Simulation summary

NiCu (P-3m1) / DFT (r2SCAN) / largest spin moment within a sphere: 0.71 μB
Cs3US4 (Cmmm) / r2SCAN+rVV10 / largest spin moment within a sphere: 1.18 μB
Ce2Ni2Zn (Immm) / DFT (r2SCAN) / largest spin moment within a sphere: 0.63 μB
Na4Y3USe8 (R-3m) / r2SCAN+rVV10 / largest spin moment within a sphere: 2.66 μB